r2SCAN+rVV10 run on K2SnCl4 (Cmmm, orthorhombic) finished: electron DOS effective mass = 3.3 m_0, effective density of states in the conduction band at 300 K = 1.5e+20 cm⁻³, gap to the next-higher conduction band = 1.10 eV, effective mass of a hole (m*_h) = 4.1 m_0, density-of-states mass m_d* for holes = 4.4 m_0, VB effective density of states at 300 K = 2.3e+20 cm⁻³
r2SCAN+rVV10 run on HgCdS2 (Pmn21, orthorhombic) finished: electron DOS effective mass = 0.087 m_0, effective density of states in the conduction band at 300 K = 6.4e+17 cm⁻³, gap to the next-higher conduction band = 1.53 eV, effective mass of a hole (m*_h) = 0.85 m_0, density-of-states mass m_d* for holes = 1.0 m_0, VB effective density of states at 300 K = 2.6e+19 cm⁻³
r2SCAN meta-GGA run on Ag5AlF8 (I-4, tetragonal) finished: electron DOS effective mass = 0.55 m_0, effective density of states in the conduction band at 300 K = 1e+19 cm⁻³, gap to the next-higher conduction band = 3.33 eV, effective mass of a hole (m*_h) = 14 m_0, density-of-states mass m_d* for holes = 11 m_0, VB effective density of states at 300 K = 9.7e+20 cm⁻³
r2SCAN+rVV10 run on TlPbDyCl6 (P-31c, trigonal) finished: electron DOS effective mass = 1.6 m_0, effective density of states in the conduction band at 300 K = 5.3e+19 cm⁻³, gap to the next-higher conduction band = 0.00 eV, effective mass of a hole (m*_h) = 1.4 m_0, density-of-states mass m_d* for holes = 1.4 m_0, VB effective density of states at 300 K = 3.9e+19 cm⁻³
r2SCAN+rVV10 run on (C4H4N2)(C2I2F4) (P-1, triclinic) finished: electron DOS effective mass = 9.7 m_0, effective density of states in the conduction band at 300 K = 7.6e+20 cm⁻³, gap to the next-higher conduction band = 0.38 eV, effective mass of a hole (m*_h) = 1.6 m_0, density-of-states mass m_d* for holes = 6.0 m_0, VB effective density of states at 300 K = 3.7e+20 cm⁻³
r2SCAN meta-GGA run on Na2CuP (Cmcm, orthorhombic) finished: electron DOS effective mass = 0.44 m_0, effective density of states in the conduction band at 300 K = 7.4e+18 cm⁻³, gap to the next-higher conduction band = 0.12 eV, effective mass of a hole (m*_h) = 0.79 m_0, density-of-states mass m_d* for holes = 0.93 m_0, VB effective density of states at 300 K = 2.2e+19 cm⁻³
r2SCAN meta-GGA run on Ba2Ca(HPO4)2(H2PO4)2 (P21/c, monoclinic) finished: electron DOS effective mass = 0.49 m_0, effective density of states in the conduction band at 300 K = 8.7e+18 cm⁻³, gap to the next-higher conduction band = 0.84 eV, effective mass of a hole (m*_h) = 15 m_0, density-of-states mass m_d* for holes = 16 m_0, VB effective density of states at 300 K = 1.6e+21 cm⁻³
r2SCAN+rVV10 run on Li3Tl3CdCl8 (R-3m) finished: electron DOS effective mass = 0.43 m_0, effective density of states in the conduction band at 300 K = 7.1e+18 cm⁻³, gap to the next-higher conduction band = 1.13 eV, effective mass of a hole (m*_h) = 0.92 m_0, density-of-states mass m_d* for holes = 1.6 m_0, VB effective density of states at 300 K = 4.9e+19 cm⁻³
r2SCAN meta-GGA run on LiZnPdF6 (P42nm, tetragonal) finished: electron DOS effective mass = 1.9 m_0, effective density of states in the conduction band at 300 K = 6.5e+19 cm⁻³, energy distance to the next-lowest conduction band with the same spin orientation = 0.00 eV, energy separation to the opposite-spin conduction band minimum = 0.57 eV, effective mass of a hole (m*_h) = 46 m_0, density-of-states mass m_d* for holes = 26 m_0
r2SCAN+rVV10 run on BaCaMgCl6 (P-31c, trigonal) finished: electron DOS effective mass = 0.84 m_0, effective density of states in the conduction band at 300 K = 1.9e+19 cm⁻³, gap to the next-higher conduction band = 0.18 eV, effective mass of a hole (m*_h) = 5.8 m_0, density-of-states mass m_d* for holes = 13 m_0, VB effective density of states at 300 K = 1.1e+21 cm⁻³
r2SCAN+rVV10 run on Cs3TlBr4 (P2/c) finished: electron DOS effective mass = 0.80 m_0, effective density of states in the conduction band at 300 K = 1.8e+19 cm⁻³, gap to the next-higher conduction band = 0.48 eV, effective mass of a hole (m*_h) = 3.7 m_0, density-of-states mass m_d* for holes = 4.6 m_0, VB effective density of states at 300 K = 2.5e+20 cm⁻³
r2SCAN meta-GGA run on Ba3BiRu2O9 (C2/c, monoclinic) finished: electron DOS effective mass = 20 m_0, effective density of states in the conduction band at 300 K = 2.2e+21 cm⁻³, energy distance to the next-lowest conduction band with the same spin orientation = 0.00 eV, effective mass of a hole (m*_h) = 12 m_0, density-of-states mass m_d* for holes = 12 m_0, VB effective density of states at 300 K = 1e+21 cm⁻³